Calculated properties

Q: What does r2SCAN+rVV10 give for amorphous Al77La23 oxide (remark: a learned potential made the glass; this method failed its lab check; its conductivities tend to be low)?
A: The Allen-Feldman thermal conductivity (100 K) is 0.430 W/(m K), the Allen-Feldman thermal conductivity (150 K) is 0.642 W/(m K), the Allen-Feldman thermal conductivity (200 K) is 0.803 W/(m K), the Allen-Feldman thermal conductivity (250 K) is 0.921 W/(m K), the Allen-Feldman thermal conductivity (400 K) is 1.12 W/(m K) and the Allen-Feldman thermal conductivity (500 K) is 1.18 W/(m K).

Task: estimate the r2SCAN+rVV10 result for amorphous hafnium scandium silicon aluminum oxynitride (Sc/(Hf+Sc+Si+Al) = 0.23, Si/(Hf+Sc+Si+Al) = 0.14, Al/(Hf+Sc+Si+Al) = 0.05, N/(N+O) = 0.5) (remark: a learned potential made the glass).
Answer: mean Born charge (Al) 3.00 e, mean Born charge (Hf) 4.69 e, mean Born charge (N) -3.11 e, mean Born charge (O) -2.58 e, mean Born charge (Sc) 3.78 e and mean Born charge (Si) 3.39 e